Calculated properties

[r²SCAN+rVV10] unsupported (001) nanosheet of 2 cation layers taken from the Pbcn polymorph of TiO2 (isostructural with α-PbO2), orientation given in the axes of a 4.5 × 5.5 × 4.9 Å cell, both faces clean (remark: not checked against measurements; the film left that phase as it relaxed, and what it became depends on the search; the k-mesh can miss a band edge): IP (average of both sides) = 7.27 eV, EA (average of both surfaces) = 4.41 eV, computed energy gap (counting any surface states) = 2.86 eV